DFT results

compound & case & observed & theory & result \\
\hline
tetragonal GeO$_{2}$ & - & band gap = 4.68 eV (rutile) & DFT-HSE06 & calculated energy band gap 3.89 eV \\
B2 CsCl & ε$_{biax}$ = +1% in the (001) plane & - & DFT (LDA) & strain energy 0.899 meV per atom; mean in-plane stress (negative in compression) 0.486 GPa \\